Calculated properties

Calculations on Ni at the bcc Mo Σ13 (431)[-111] symmetric tilt boundary (replacing Mo at the most compressed boundary site, coverage of one solute atom per 1.01 nm²) with r²SCAN (remark: this method missed its lab check) yield a dopant or impurity segregation energy, bulk Mo substitutional site as zero (negative if trapped) of -1.06 eV.

With r²SCAN, we obtain for Ge at the Mo/TiN coincidence phase boundary, (110) plane of Mo against the N-terminated (111) plane of TiN (substituting for Mo 2.9 Å from the interface plane, one solute atom per 0.98 nm², matched at 14:13 surface cells, rotated by 0.8°, TiN strained by 0.2% and -2.7%) (remark: not checked against measurements; an idealized interface, with no sites tried inside the TiN) a dopant or impurity segregation energy, bulk Mo substitutional site as zero (negative if trapped) of -0.13 eV.